Computed values

1. OH-terminated m-HfO₂(1̄11) (terminal OH: 2.3 nm⁻², bridging OH: 2.3 nm⁻²), surface O atom (bonded to 3 Hf, and to Hf of the adsorbate; 1.4 Å below the adsorbate-free surface's top heavy atom) beside the adsorbed product of the step O-H* + HfBr4 → O-HfBr3* + HBr, areal coverage of 0.76 per square nanometer: r2SCAN on r2SCAN+rVV10 geometries (remark: the product may have lower forms) net Bader charge of the oxygen atom in the ground state -1.33 e, Q_Bader of O (final state, incl. core-hole charge) -0.82 e
2. dried a-SiO₂ slab with a free OH coverage of 1.4 nm⁻² and strained Si exposed at the surface, surface O atom (bonded to Si, and to Ga of the adsorbate; 0.8 Å below the adsorbate-free surface's top heavy atom) beside reacted GaEt3 (split into C4H10Ga (on O) and C2H5 (on Si)), areal coverage of 0.69 per square nanometer: r2SCAN on r2SCAN+rVV10 geometries (remark: one small patch, and a learned potential made the glass; the surface is metastable, as it has a lower form; other products may be lower) net Bader charge of the oxygen atom in the ground state -1.48 e, Q_Bader of O (final state, incl. core-hole charge) -0.84 e
3. HfZrO4 [Pc], N on O's site, polar orthorhombic phase, Hf and Zr in alternate (001) planes, charge +1, on the O site with 2 Hf at 2.04 to 2.13 Å and 1 Zr at 2.17 Å: r2SCAN meta-GGA atoms-in-molecules (AIM) charge of one oxygen atom 2.9 Å from the defect's center -1.32 e, atoms-in-molecules (AIM) charge of one zirconium atom 2.9 Å from the defect's center 2.67 e, mean Bader charge on 3 O atoms at 3.1 Å from the defect centre -1.33 e, atoms-in-molecules (AIM) charge of one oxygen atom 3.2 Å from the defect's center -1.34 e, atoms-in-molecules (AIM) charge of one oxygen atom 3.3 Å from the defect's center -1.33 e, atoms-in-molecules (AIM) charge of one oxygen atom 3.7 Å from the defect's center -1.35 e
4. alpha-alumina, carbon interstitial, charge state +2: r2SCAN meta-GGA (remark: metastable, as the same atoms form a lower defect) atoms-in-molecules (AIM) charge of one oxygen atom 3.9 Å from the defect's center -1.67 e, atoms-in-molecules (AIM) charge of one oxygen atom 4.1 Å from the defect's center -1.67 e
5. C-type yttrium oxide, hydrogen interstitial, charge +1, atom: O with 1 H at 0.99 Å, 4 Y at 2.36 to 2.68 Å and 1 O at 2.74 Å, 1.0 Å from the defect: r2SCAN meta-GGA net Bader charge on O in the ground state -1.45 e, Bader charge difference Δq of O (defective minus pristine crystal) 0.02 e
6. hydroxylated (0001) slab of hexagonal La₂O₃ (OH coverage: 10.0 nm⁻²), surface O atom (bonded to 3 La, and to Si of the adsorbate; 0.1 Å below the adsorbate-free surface's top heavy atom) beside the adsorbed product of the step O-H* + SiMe3(NMe2) → O-SiMe3* + HNMe2, areal coverage of 0.83 per square nanometer: r2SCAN on r2SCAN+rVV10 geometries (remark: one of several forms of this termination; the surface is metastable, as it has a lower form; the product may have lower forms) net Bader charge of the oxygen atom in the ground state -1.56 e
7. monoclinic ZrO2 [P21/c], interstitial O, charge +2, atom: O with 2 O at 1.47 to 1.49 Å and 2 Zr at 2.29 to 2.60 Å, part of the defect: r2SCAN meta-GGA net Bader charge on O in the ground state -0.16 e
8. bare a-InGaZnO₄ surface, surface O atom (bonded to 2 Si of the adsorbate; 0.7 Å above the adsorbate-free surface's top heavy atom) beside reacted Si2H6 (split into H3OSi (with O from the slab, with no bond to the surface) and SiH3 (on O)), areal coverage of 0.86 per square nanometer: r2SCAN on r2SCAN+rVV10 geometries (remark: one small patch, and a learned potential made the glass; other products may be lower) net Bader charge of the oxygen atom in the ground state -1.64 e, Q_Bader of O (final state, incl. core-hole charge) -0.93 e